First-principles data

CaRuFeP2 in I-4m2, lattice fixed to that of SrRuFeP2; HSEsol; DOS near E_F (about ±0.2 eV) 0.306 states/eV per atom